Calculated properties

Crystal  Symmetry  Case  Theory  Density of states within about 0.4 eV of the Fermi energy [states/eV per atom]
NbWS3Te  Pmm2  -  r²SCAN+rVV10  0.408
hexagonal PtCaP  P-6m2, No. 187  silver on the platinum site (Ag_{Pt}), 25% Ag-doped  LDA  0.361
rhombohedral Ti8C4NO3  R-3m, No. 166  neutral oxygen vacancy defect (Vac_{O}), supercell of 32 atoms  r²SCAN+D3(BJ)  0.366
rhombohedral AlV7  R-3m, No. 166  zinc on the aluminum site (Zn_{Al}), substituted fraction x = 1/4  r²SCAN+D3(BJ)  1.228
tetragonal Al4Cu3PdLa2  P-4m2, No. 115  silicon on the aluminum site (Si_{Al}) (site 1 of 3), substituted fraction x = 1/16  HSE06  0.524
Ag12Zn3Al  P4/mmm  neutral Zn vacancy (site 2 of 2), 32-atom cell  r2SCAN  0.280
Ni3Si  Pm-3m  Li substituting for Ni, 1 in 24  r2SCAN  0.511
trigonal hafnium diboride (HfB2)  P-3m1, No. 164  magnesium on the hafnium site (Mg_{Hf}), substituted fraction x = 1/18  HSE06  0.061
trigonal NbAlCN  P3m1, No. 156  neutral nitrogen antisite on the aluminum site (N_{Al}) (next to 4 C), supercell of 36 atoms  PBEsol  0.207
orthorhombic ordered W0.5Mo0.5Ge2  Cmmm, No. 65  neutral tungsten vacancy defect (Vac_{W}), supercell of 36 atoms  r²SCAN+SOC  0.191
tetragonal CuNb4Si  P4/mcc, No. 124  -  HSE06  0.673
tetragonal Mo5Ta3  I4mm, No. 107  -  MGGAC  0.518
rock-salt scandium nitride  -  hafnium on the scandium site (Hf_{Sc}), 3.7% Hf-doped  r2SCAN  0.061
triclinic Au10Pd2Ca  P-1, No. 2  neutral palladium interstitial (Pd_{i}), supercell of 26 atoms  HSE12s  0.257
orthorhombic CoVZr  Imma, No. 74  -  r2SCAN  0.996
tetragonal BiCuPd6  P4/mmm, No. 123  antimony on the bismuth site (Sb_{Bi}), substituted fraction x = 1/4  PBEsol  0.899